First-principles data

amorphous SiO₂ (densified), reaction Si-O + HF → Si-F + H-O of one molecule with one Si-O bond, activated complex for one scissile bond (1.65 Å, chosen for a low TS), attacked Si center bound to 4 O, leaving-group O to 2 Si at 124° to the scissile bond | r2SCAN+rVV10 (remark: the glass is a bond-switching model) | imaginary wavenumber with the rest of the glass held still 368 cm-1 | distance from the attacked Si to the leaving O 1.78 Å | distance from the attacked Si to the molecule's F 1.96 Å | distance from the molecule's F to the transferred H 1.10 Å | distance from the leaving O to the transferred H 1.27 Å
the reaction Al(CH3CH(CH3)O)I* → AlI* + CH3CH(CH3)O* on Al-terminated γ-TiAl(110) | rev-vdW-DF2 (remark: this method missed its lab check) | activation barrier from the adsorbed reactant 0.64 eV
amorphous Ga-Zn-O with Ga:Zn = 1:5, Ga atom (bonded to 4 O at 1.81 to 1.86 Å), pristine structure from quench run 2 | HSE06 on r2SCAN geometries (remark: such values missed their lab check; a learned potential made the glass) | quadrupole coupling C_Q of ⁷¹Ga -12.8 MHz
dissociation of adsorbed CHCHO into adsorbed C₂H₂ and O on Cu(111) | r2SCAN+rVV10//rev-vdW-DF2 (remark: the same calculation in rev-vdW-DF2 missed its lab check) | activation barrier from the adsorbed reactant 1.64 eV